Calculated properties

DFT (LDA) predicts that rhombohedral SnS₂ (space group R-3m) has a volume of 22.0 Å³ per atom. DFT (r2SCAN) predicts that tetragonal Hf₅Mn₄Cu (space group P4/mmm) (+2.4% uniaxial strain along [110], other dimensions held) has a density of states within about 0.2 eV of the Fermi level of 0.873 states/eV per atom, a spin polarisation near the Fermi level of -44.38 % and a largest spin moment on one atom of 1.583 μB.